At the LDA on PBEsol geometries level, randomly distributed substitutional Ar on W sites in cubic tungsten (Im3̄m) (6.0 per 100 lattice sites) shows a DOS at E_F of 0.50 states/(eV atom).